| formula | space group | system | theory | remark | result |
|---|---|---|---|---|---|
| cubic boron nitride | - | native nitrogen interstitial (N_i), charge +1, spin 1, about D2d symmetry, nucleus: B with 4 N at 1.55 to 1.56 Å, 6.04 Å from the atom with the most spin, mean of 8 alike | DD-PBE0 on HSE06 geometries | - | a_iso(¹¹B) 0.89 MHz; dipolar hyperfine coupling T of ¹¹B (A∥ = a_iso + 2T) 0.07 MHz; nuclear quadrupole coupling constant of ¹¹B 0.06 MHz; atomic spin population (Voronoi partitioning) 0.001 electrons |
| diamond cubic Si | Fd-3m | B on Si's site next to N on Si's site, charge -1, spin 1/2, about C3v symmetry, nucleus: B with 3 Si at 2.01 Å, part of the defect and with the most spin | DFT-HSE06 | sensitive to the k-mesh; in a test radical the isotropic part was over 25% off the all-electron value | a_iso(¹¹B) 38.0 MHz; dipolar hyperfine coupling T of ¹¹B (A∥ = a_iso + 2T) 20.9 MHz |
| 4H-SiC | P63mc | B on Si's site next to interstitial H, 4H polytype, charge -1, spin 1/2, on the hexagonal site of Si, about C3v symmetry, nucleus: B with 3 C at 1.66 to 1.67 Å and 1 H at 1.71 Å, part of the defect and with the most spin | DFT-HSE06 | in a test radical the isotropic part was over 25% off the all-electron value | a_iso(¹¹B) 51.0 MHz; dipolar hyperfine coupling T of ¹¹B (A∥ = a_iso + 2T) 24.2 MHz |
| carbon | #227 | boron–vacancy pair (Vac_C–B_C), charge 0, spin 1/2, about Cs symmetry, nucleus: B with 3 C at 1.55 Å, part of the defect, 2.69 Å from the atom with the most spin | DD-PBE0 on HSE06 geometries | may be spin-contaminated | a_iso(¹¹B) -3.73 MHz; dipolar hyperfine coupling T of ¹¹B (A∥ = a_iso + 2T) -0.71 MHz; nuclear quadrupole coupling constant of ¹¹B 5.02 MHz; atomic spin population (Voronoi partitioning) -0.011 electrons |
| alpha-quartz SiO2 | P3221 | B on Si's site next to Mg on Si's site, charge 0, spin 1/2, about C1 symmetry, nucleus: B with 3 O at 1.35 to 1.38 Å, part of the defect, 3.04 Å from the atom with the most spin | r2SCAN on HSE06 geometries | in a test radical the isotropic part was over 25% off the all-electron value | a_iso(¹¹B) -0.10 MHz; dipolar hyperfine coupling T of ¹¹B (A∥ = a_iso + 2T) 0.69 MHz |
| Si2N2O | Cmc21 | B on Si's site next to interstitial H, charge -1, spin 1/2, about C1 symmetry, nucleus: B with 1 O at 1.48 Å and 3 N at 1.59 to 1.61 Å, part of the defect, 2.97 Å from the atom with the most spin | r2SCAN on HSE06 geometries | this charge is never the stable one; in a test radical the isotropic part was over 25% off the all-electron value | a_iso(¹¹B) -0.78 MHz; dipolar hyperfine coupling T of ¹¹B (A∥ = a_iso + 2T) 0.86 MHz |
| zinc-blende SiGe | F-43m | B on Ge's site next to interstitial H, an ordered alloy, charge -1, spin 1/2, about C3v symmetry, nucleus: B with 1 H at 1.32 Å and 3 Si at 2.05 Å, part of the defect, 3.06 Å from the atom with the most spin | DD-PBE0 on HSE06 geometries | this charge is never the stable one; probably depends on the cell's size | a_iso(¹¹B) 60.0 MHz; dipolar hyperfine coupling T of ¹¹B (A∥ = a_iso + 2T) 6.49 MHz; nuclear quadrupole coupling constant of ¹¹B 1.05 MHz; atomic spin population (Voronoi partitioning) 0.090 electrons |
| β-Si3N4 | P63/m | B on Si's site next to interstitial H, charge -1, spin 1/2, about C1 symmetry, nucleus: B with 4 N at 1.60 to 1.62 Å, part of the defect, 2.94 Å from the atom with the most spin | PBEsol on HSE06 geometries | this charge is never the stable one | a_iso(¹¹B) 0.16 MHz; dipolar hyperfine coupling T of ¹¹B (A∥ = a_iso + 2T) 0.83 MHz; nuclear quadrupole coupling constant of ¹¹B -0.29 MHz; atomic spin population (Voronoi partitioning) 0.001 electrons |
| rock-salt magnesia | - | boron incorporated on the magnesium sublattice (B_Mg), charge 0, spin 1/2, about C3v symmetry, nucleus: B with 3 O at 1.53 Å and 3 Mg at 2.53 Å, part of the defect and with the most spin | PBEsol on HSE06 geometries | - | a_iso(¹¹B) 574 MHz; dipolar hyperfine coupling T of ¹¹B (A∥ = a_iso + 2T) 30.4 MHz; nuclear quadrupole coupling constant of ¹¹B -0.78 MHz; atomic spin population (Voronoi partitioning) 0.551 electrons |
| alpha-quartz GeO2 | P3121 | B on Ge's site, charge +1, spin 1, about C1 symmetry, nucleus: B with 4 O at 1.38 to 1.56 Å, part of the defect, 1.56 Å from the atom with the most spin | r2SCAN on HSE06 geometries | a lower, rearranged state exists; in a test radical the isotropic part was over 25% off the all-electron value | a_iso(¹¹B) -19.9 MHz; dipolar hyperfine coupling T of ¹¹B (A∥ = a_iso + 2T) 0.67 MHz |